CaLa2Ni2 [Cmmm], (100) surface, 8.3 Å film by DFT (PBEsol) -> surface energy γ 0.85 J/m²